Computed values

DFT-PBEsol gives NbVMo2 (F-43m) a single-crystal elastic constant C44 of 61.87 GPa, an orientationally averaged unscreened plasma frequency of 7.722 eV, a directionally averaged resistivity–mean free path product of 6.345 10⁻¹⁶ Ω m², a Poisson's ratio (Hill) of 0.343, a polycrystalline longitudinal sound velocity of 6.152 km/s and a S-wave velocity of the polycrystalline material of 3.007 km/s.

mBEEF gives LiScNiGe (F-43m) a formation enthalpy of -0.67 eV atom⁻¹.

TM gives V3P (Pm-3n) a mean atomic volume of 12.2 Å3/atom.

DFT-r2SCAN predicts that Ag2HgGeS4 (I-42m) (remark: without LO-TO splitting) has an ω_max(Γ) of 371 cm^-1.

DFT-r2SCAN gives ordered Sn0.5Ge1.5C (P3m1) (under biaxial strain of +0.8% in the (0001) plane) a density of states within about 0.2 eV of the Fermi energy of 0.112 states/eV per atom, an elastic strain energy of 1.511 meV/atom and an average in-plane normal stress (+ tensile, − compressive) of 1.824 GPa.

r²SCAN+D3(BJ) predicts that Al2GaAs3 (R3) has a harmonic average of the effective mass of holes over crystal directions of 0.267 m_0.

DFT-PBEsol predicts that ZrGe (P63/mmc) has a basal-plane ρλ of 50.96 10⁻¹⁶ Ω m² and a ρ0λ along c of 33.49 10⁻¹⁶ Ω m².

r²SCAN+rVV10+SOC gives ScGa4AlN6 (P3m1) a harmonic average of the effective mass of holes over crystal directions of 0.660 m_0.

DFT-HSE06 gives ordered Ga0.5Al0.5Sb (P3m1) (uniaxial strain ∥ [0001]: +2%) a theoretical minimum direct band gap of 0.794 eV, an elastic strain energy of 3.973 meV/atom and a uniaxial stress (+ tensile, − compressive) of 2.163 GPa.

DFT-PBEsol predicts that CaZnBi (I4/mmm) has a density of states within about 0.2 eV of the Fermi energy of 0.290 states/eV per atom.

DFT-r2SCAN predicts that CsLi2Cl2I (P21/m) has a frequency of the lowest Γ-point optical mode (negative values denote imaginary frequencies) of 27.57 cm^-1, an orientationally averaged electronic relative permittivity εr,∞ of 2.569 and a long-wavelength index of refraction (isotropic average) of 1.603.

DFT-r2SCAN predicts that ZrTi3P2Se4 (Pm) (remark: doubtful: it includes the strain energy of another functional's geometry) has a formation enthalpy of -1.34 eV atom⁻¹.

optPBE-vdW gives AgCuIn2Se2Te2 (C2) a theoretical E_gap of 0.00 eV.

r²SCAN+D3(BJ) gives Ba2SnO4 (Pbam) a harmonic average of the effective mass of holes over crystal directions of 1.727 m_0.

DFT-r2SCAN gives Nb5Ag (Cmmm) (uniaxial strain ∥ [100]: +1.5%) (remark: without LO-TO splitting) an ω_max(Γ) of 227 cm^-1.

DFT-HSE06 gives Be3N2 (P63/mmc) (+1.2% biaxial strain in the (0001) plane) a frequency of the lowest Γ-point optical mode (negative values denote imaginary frequencies) of 232.2 cm^-1.

DFT-PBEsol predicts that InPO4 (I41/amd) (on the lattice of LuPO4) has a theoretical E_gap of 2.80 eV. As measured, unstrained InPO4 (orthorhombic, Cmcm) has a band gap of 4.5 eV.

PET-OMat-S (machine-learned potential) gives Si3GeSn2 (I-4m2) (under biaxial strain of +2% in the (001) plane) an elastic strain energy of 6.307 meV/atom and an average in-plane normal stress (+ tensile, − compressive) of 1.903 GPa.

r²SCAN+D3(BJ) gives CH2As4 (Pm) a mean atomic volume of 17.3 Å3/atom.

DFT-HSE06 gives ordered Ge0.25Sn0.75Te0.75Se0.25 (Amm2) a theoretical E_gap of 0.21 eV.

DFT-HSE06 gives ordered In0.25Ga0.5Al0.25 (P4/mmm) (remark: doubtful: it relaxed to a cell whose proportions differ from the given one's by over 8%) a formation enthalpy of 0.12 eV atom⁻¹.

DFT-PBEsol gives CoGaSn (F-43m) a single-crystal elastic constant C44 of 45.11 GPa, a Poisson's ratio (Hill) of 0.332, a polycrystalline longitudinal sound velocity of 4.713 km/s, a S-wave velocity of the polycrystalline material of 2.364 km/s and an elastic Debye temperature θD of 308.6 K.

PET-MAD-S 1.6 (machine-learned potential) predicts that Sr2Au (Pnnm) (biaxially strained by +2.4% in the (010) plane, cell otherwise fixed) has a frequency of the lowest Γ-point optical mode (negative values denote imaginary frequencies) of 30.37 cm^-1.

GW (G0W0@r²SCAN) gives Pb3ZnSe2Te2 (R3m) a theoretical minimum direct band gap of 1.040 eV.

r²SCAN+D3(BJ) predicts that Bi3SbS4Te2 (Cm) (remark: doubtful) has an orientationally averaged electronic relative permittivity εr,∞ of 15.88 and a long-wavelength index of refraction (isotropic average) of 3.985.

DFT-r2SCAN predicts that CdO (F-43m) has a direction-averaged lattice contribution to the thermal conductivity at 300 K of 16.58 W m-1 K-1 and a directionally averaged lattice thermal conductivity at 300 K without isotope scattering of 17.22 W m-1 K-1.

DFT-PBEsol predicts that HfPdNiGa (F-43m) has a bulk modulus B0 of 176 GPa.

PET-OMAD-S (machine-learned potential) predicts that Ta3W (P4/mmm) has a single-crystal elastic constant C44 of 35.28 GPa, a Poisson's ratio (Hill) of 0.429, a polycrystalline longitudinal sound velocity of 3.670 km/s, a S-wave velocity of the polycrystalline material of 1.292 km/s and an elastic Debye temperature θD of 169.8 K.

DFT-PBEsol predicts that Mn2CoZn (P4mm) (at 2.5 GPa) (remark: doubtful) has a mean atomic volume of 11.2 Å3/atom.

TASK gives Cs2PbZnF6 (Fm-3m) a harmonic average of the effective mass of holes over crystal directions of 0.875 m_0.

DFT-HSE06 predicts that CsSbCl6 (R-3) (-2.4% biaxial strain in the (0001) plane) has a theoretical E_gap of 3.36 eV.

DFT-PBEsol predicts that YZr5Al4 (P4/mmm) has a single-crystal elastic constant C44 of 59.51 GPa, a Poisson's ratio (Hill) of 0.297, a polycrystalline longitudinal sound velocity of 5.357 km/s, a S-wave velocity of the polycrystalline material of 2.877 km/s and an elastic Debye temperature θD of 351.7 K.